Computed values

| Compound | System | Functional | Remark | Result |
|---|---|---|---|---|
| amorphous Al2O3 with 7.2 OH per nm² | C atom (bonded to 3 H and S) of intact adsorbed MeSO3H, coverage 0.90 per nm² | r2SCAN+rVV10 | one small patch, and a learned potential made the glass; the surface is metastable, as it has a lower form; at best metastable, as a reacted form is lower | interatomic distance between bonded C and H atoms 1.09 Å; interatomic distance between bonded C and S atoms 1.75 Å; height h above the top non-H atom of the adsorbate-free slab 1.9 Å |
| amorphous HfO2 surface with OH at an areal density of 6.7 nm⁻² | C atom (bonded to 3 H and N; one of 2 alike) of intact adsorbed 1,3-dimethylimidazol-2-ylidene, adsorbed at a surface density of 0.84 × 10¹⁴ per cm² | HSE06 ΔSCF on r2SCAN+rVV10 geometries | its lab check passed, but had no case like this; one small patch, and a learned potential made the glass | carbon 1s ionisation energy referred to the adsorbate-free surface's vacuum level after calibration against a single measured line 291.03 eV |
| reaction SiN(C(CH3)(NCH3))(CH3)* → Me-amd* + Si* on Ru/Si-terminated CsCl-type RuSi(110) | Me-amd: N,N'-dimethylacetamidinate | harmonic transition-state theory on r2SCAN+rVV10//rev-vdW-DF2 | the same calculation in rev-vdW-DF2 missed its lab check on barriers; the barrier may be far too high, as the path may not begin at the reactant's lowest pose | decadic logarithm of the forward rate coefficient in s⁻¹ at 200 °C 7.8; decadic logarithm of the forward rate coefficient in s⁻¹ at 300 °C 8.6; decadic logarithm of the forward rate coefficient in s⁻¹ at 400 °C 9.2; log₁₀(k_−1/s⁻¹), reverse step, per site with θ = 1 for each reacting adsorbate, T = 300 °C 9.3 |
| t-phase HfO2 (space group P42/nmc) with 6.25 cation% Ce | in-plane lattice fixed to the polar phase's (111) plane at +1% biaxial strain, most stable orientation of this phase, one Hf30Ce2O64 special quasirandom structure | r²SCAN | the same calculation in r2SCAN+rVV10 missed its lab check; the tetragonal cell is distorted, and is tetragonal only on average | total energy relative to the ferroelectric orthorhombic (Pca2_1) film 56.9 meV per formula unit |
| amorphous Si3N4 with 4.3 NH2 and 4.3 NH per nm² | reaction N-H* + HfCp(NMe2)3 → N-Hf(C5H5)(NMe2)2* + HNMe2 (HfCp(NMe2)3 = (cyclopentadienyl)tris(dimethylamido)hafnium) at a full inhibitor layer of benzotriazole (bound by benzotriazole + NH2* → C6H4N3* + NH3; 3.4 per nm²), less one molecule per cell,, 1.16 nm² cell | HSE06-D3(BJ)//r2SCAN+rVV10 | not checked against measurements; its edge-sharing tetrahedra may be unusually reactive; one patch of a glass that a learned potential made; the slab has a lower form | transition-state level, with the zero of energy at the separated reactants 0.59 eV; ΔE‡ (from the adsorbed state) 1.60 eV; change in transition-state energy on inhibition, inhibited minus uninhibited, most favourable site on each surface 1.19 eV; ΔE_rxn (separated reactants → adsorbed products) 0.48 eV; ΔE_rxn (separated reactants → separated products) 0.19 eV |
| otherwise clean mixed-dimer GaP(001)-(2×4) surface | reaction PH3(g) + CH3* → PH2* + CH4(g) (exchange with a surface group; the molecule's H atom bonds to the surface group's C atom, and the rest of the molecule stays on the surface) at a surface Ga atom, neighbouring P site occupied by H, cell area 2.36 nm² | r2SCAN+rVV10 | - | d(H–C) at the TS (bond formed) 1.47 Å; R(P-H) in the transition-state geometry, bond broken 1.76 Å; R(Ga-C) in the transition-state geometry, bond broken 2.21 Å; lower bound on the TS imaginary frequency 1280 cm-1 |
| Ru(0001) (clean surface) | reaction Ru(EtCp)2 → C14H17Ru* + H* (by C-H scission; Ru(EtCp)2 = bis(ethylcyclopentadienyl)ruthenium) at a full inhibitor layer of 3-hexyne (bound by hexyne → C6H9* + ½ H2; 3.2 per nm²), less one molecule per cell,, 1.57 nm² surface unit cell | r2SCAN+rVV10 | - | Bader partial charge on the reacting Ru atom in the transition-state structure 0.12 e; Bader partial charge on the reacting C atom in the transition-state structure -0.17 e; Bader partial charge on the reacting H atom in the transition-state structure -0.04 e |
| diamond C(111):H surface (one H per top-layer C) | band of the antisymmetric C-H stretch of CH3 bonded to Si (6 modes per cell) at the reacting site after the step C-H* + SiMe3(NMe2) → C-SiMe3* + HNMe2, 0.9 nm² supercell | r2SCAN+rVV10 | the product may have lower forms | mean bond length ⟨r⟩ of the stretching bonds 1.094 Å; Cartesian IFC between the bonded atoms in the bond direction 30.0 eV/Å² |